Simulation summary

Na2Cu2(P2O7)F2 in C2/c
functional: PBEsol+U
strongest infrared line: 1044 cm-1
strongest infrared line's intensity: 1393 km/mol
total infrared intensity: 7117 km/mol
highest polar longitudinal frequency: 1210 cm-1

BaZr(BO3)2 in R-3
functional: DFT (r2SCAN)
strongest infrared line: 1232 cm-1
strongest infrared line's intensity: 7323 km/mol
total infrared intensity: 11362 km/mol
highest polar longitudinal frequency: 1401 cm-1

monoclinic Li2ZrO3 in C2/c
functional: DFT (r2SCAN)
strongest infrared line: 265 cm-1
strongest infrared line's intensity: 871 km/mol
total infrared intensity: 5772 km/mol
highest polar longitudinal frequency: 809 cm-1

BaUO4 in Pbcm, no. 57
functional: DFT (r2SCAN)
strongest infrared line: 441 cm-1
strongest infrared line's intensity: 1300 km/mol
total infrared intensity: 5897 km/mol
highest polar longitudinal frequency: 812 cm-1

Tl4PbTe3 in I4/mcm, no. 140
functional: r2SCAN+rVV10 and r2SCAN
strongest infrared line: 43 cm-1
strongest infrared line's intensity: 1061 km/mol
total infrared intensity: 2444 km/mol
highest polar longitudinal frequency: 107 cm-1

Ba2As6O11 in P1
functional: DFT (r2SCAN)
strongest infrared line: 603 cm-1
strongest infrared line's intensity: 1616 km/mol
total infrared intensity: 12585 km/mol
highest polar longitudinal frequency: 852 cm-1

Pb2UTeO8 in P21/c, no. 14
functional: DFT (r2SCAN)
strongest infrared line: 730 cm-1
strongest infrared line's intensity: 1958 km/mol
total infrared intensity: 11560 km/mol
highest polar longitudinal frequency: 825 cm-1

Na3Sr(CO3)(PO4) in P21, no. 4
functional: DFT (r2SCAN)
strongest infrared line: 1479 cm-1
strongest infrared line's intensity: 1235 km/mol
total infrared intensity: 6211 km/mol
highest polar longitudinal frequency: 1536 cm-1

BaSr2GaO4F in I4/mcm, no. 140
functional: DFT (r2SCAN)
strongest infrared line: 594 cm-1
strongest infrared line's intensity: 794 km/mol
total infrared intensity: 4704 km/mol
highest polar longitudinal frequency: 678 cm-1

La2NiGeO6 in P21/c
functional: r2SCAN+U and HSE06
strongest infrared line: 379 cm-1
strongest infrared line's intensity: 1123 km/mol
total infrared intensity: 8461 km/mol
highest polar longitudinal frequency: 676 cm-1

BSeF in R3m, no. 160
functional: r2SCAN+rVV10 and r2SCAN
strongest infrared line: 552 cm-1
strongest infrared line's intensity: 920 km/mol
total infrared intensity: 1270 km/mol
highest polar longitudinal frequency: 1284 cm-1

Zr2Ni2InBi in I-42d, no. 122
functional: DFT (r2SCAN)
strongest infrared line: 218 cm-1
strongest infrared line's intensity: 1027 km/mol
total infrared intensity: 1832 km/mol
highest polar longitudinal frequency: 244 cm-1

BaNi(SeO4)2 in R-3, no. 148
functional: r2SCAN+U and HSE06
strongest infrared line: 849 cm-1
strongest infrared line's intensity: 1971 km/mol
total infrared intensity: 4994 km/mol
highest polar longitudinal frequency: 910 cm-1

Cu3NbSeS3 in R3m
functional: DFT (r2SCAN)
strongest infrared line: 428 cm-1
strongest infrared line's intensity: 342 km/mol
total infrared intensity: 459 km/mol
highest polar longitudinal frequency: 437 cm-1

BaTi(PO4)2 in C2/m
functional: DFT (r2SCAN)
strongest infrared line: 936 cm-1
strongest infrared line's intensity: 3357 km/mol
total infrared intensity: 14627 km/mol
highest polar longitudinal frequency: 1182 cm-1

TeO2 in C2, no. 5
functional: DFT (r2SCAN)
strongest infrared line: 650 cm-1
strongest infrared line's intensity: 671 km/mol
total infrared intensity: 2897 km/mol
highest polar longitudinal frequency: 791 cm-1